Calculated properties

According to DFT (LDA), Mg4Co3IrSn4 (I-42m) (remark: doubtful: it includes the strain energy of another functional's geometry) has an enthalpy of mixing ΔH_mix from the P4/nmm end members MgCoSn and MgIrSn of 4.805 meV/atom.
According to MACE-MPA-0 (machine-learned potential), Pd₅Ag (C2/m) has a Voigt–Reuss–Hill shear modulus of 44.22 GPa, an aggregate Young's modulus Y (VRH) of 119.2 GPa, a polycrystalline Poisson's ratio ν (Hill average) of 0.348, a longitudinal wave speed c_L in a polycrystal of 4.129 km/s, a v_t (polycrystal) of 1.993 km/s and a Debye temperature Θ_D from the average sound velocity of 265.2 K.
At the DFT (LDA) level, the (100) surface plane of Ta₆WC₇ (C2/m) (9.8 Å film) shows a calculated E_g of 0.00 eV.
According to DFT-HSE06, Te substituting for S in Ta14AuS2 (R-3) (1 in 4) has a ΔE_sub of 3.28 eV.
According to PET-MAD-S 1.6 (machine-learned potential), ordered Mg₂.₅Cd₀.₅Y₄Ag (I4/mmm) has a Voigt–Reuss–Hill shear modulus of 23.96 GPa, an aggregate Young's modulus Y (VRH) of 61.47 GPa, a maximum zone-centre vibrational frequency of the computational cell of 232.9 cm-1, an enthalpy of mixing ΔH_mix from the P4/mmm end members Mg₃Y₄Ag and Cd₃Y₄Ag of 0.460 meV/atom, a polycrystalline Poisson's ratio ν (Hill average) of 0.283 and a longitudinal wave speed c_L in a polycrystal of 4.166 km/s.
At the DFT-r2SCAN level, Al on the Pt site (site 5 of 5) in TaPt₁₄Cu (P4/mmm) (3.57% Al) shows a unit-cell parameter a of 5.544 angstrom, a c-axis lattice parameter of 7.876 angstrom, a mean distance between the dopant and its 12 nearest neighbours of 2.745 angstrom and a relative change in volume per atom of -0.341 %.
According to r2SCAN+SOC, RuRh₂Pd (P4/mmm) has an average volume per atom of 14.0 Å³ per atom.
According to DFT-r2SCAN, the (101) surface of PdIn4 (P4/nbm) (8.5 Å film) has a workfunction of 4.22 eV.
According to PBEsol+SOC, Gd on the Hf site in cotunnite HfO₂ (25% Gd) has a calculated widest gap in the density of states around E_F of 2.701 eV and a calculated energy separation between the highest filled and lowest empty states of 0.000 eV. As measured, undoped HfO2 (monoclinic, P21/c) has a band gap of 5.7 eV.
At the DFT-r2SCAN level, Fe₂Pt₃Al (Cmmm) shows a near-Fermi-level density of states (DOS, window half-width ≈ 0.4 eV) of 0.523 states/eV per atom, a spin polarisation near the Fermi level of -54.25 % and a highest spin moment of any atom of 3.238 μ_B.
According to N12, ordered AgGaTe₀.₅Se₁.₅ (Fmm2) has a formation enthalpy of -0.33 eV per atom.
According to DFT-HSE06, B₄P₂AsSb (P4̄m2) has a calculated widest gap in the density of states around E_F of 1.368 eV and a calculated energy separation between the highest filled and lowest empty states of 1.368 eV.
According to DFT-HSE06, the (112̄0) surface plane of Zr₂TaSiC₄ (P3m1) (6.8 Å film) (remark: doubtful: it includes the strain energy of another functional's geometry) has a surface energy γ of 1.56 J m-2.
At the DFT-r2SCAN level, Rb₂NbBr₂I₄ (C2/m) shows a near-Fermi-level density of states (DOS, window half-width ≈ 0.4 eV) of 0.741 states/eV per atom.
According to DFT-HSE06, the (110) surface plane of PdTl₂F₆ (Fm3̄m) (6.0 Å film) has a calculated E_g of 3.91 eV.
According to SevenNet-0 (machine-learned potential), ordered Mg₀.₃₇₅Cd₀.₁₂₅Zn₀.₅O (C2) has a Voigt–Reuss–Hill shear modulus of 32.18 GPa, an aggregate Young's modulus Y (VRH) of 87.97 GPa and a polycrystalline Poisson's ratio ν (Hill average) of 0.367.
According to DFT-HSE06, the neutral H interstitial in SrSnGeO₅ (C2/c) (32-atom cell) has a calculated widest gap in the density of states around E_F of 4.004 eV and a calculated energy separation between the highest filled and lowest empty states of 0.000 eV.
According to DD-RSH-CAM, a neutral Al vacancy in InGaAl2N4 (I-42m) (32-atom cell) (remark: doubtful: the run may have ended in a false, metastable or unconverged electronic or spin state) has a calculated widest gap in the density of states around E_F of 1.061 eV, a M_tot per cell of 0.500 μ_B and a highest spin moment of any atom of 0.100 μ_B.
At the DFT (LDA) level, the (111) surface plane of RuIr₃ (Pm3̄m) (11.0 Å film) shows a near-Fermi-level density of states (DOS, window half-width ≈ 0.2 eV) of 1.299 states/eV per atom.
At the DFT-PBEsol level, Pd on the Al site in D0c Pt₃Al (1 in 8) shows a ΔE_sub of 3.34 eV.
According to DFT-r2SCAN, the (110) surface plane of CrRu₂Zn (P4/mmm) (6.1 Å film) has a near-Fermi-level density of states (DOS, window half-width ≈ 0.2 eV) of 1.053 states/eV per atom.
According to DFT-r2SCAN, a neutral Rh vacancy in MoRh₂Co (I4/mmm) (32-atom cell) has a near-Fermi-level density of states (DOS, window half-width ≈ 0.4 eV) of 0.725 states/eV per atom, a spin polarisation near the Fermi level of -18.14 %, a M_tot per cell of 16.01 μ_B and a highest spin moment of any atom of 1.938 μ_B.
At the DFT-PBEsol level, Pb substituting for Ga in In3GaP4 (P-4m2) (1 in 4) shows a ΔE_sub of 1.60 eV.
According to DFT-HSE06, ZnCdSn2O6 (R3) has a bulk modulus B of 188 GPa.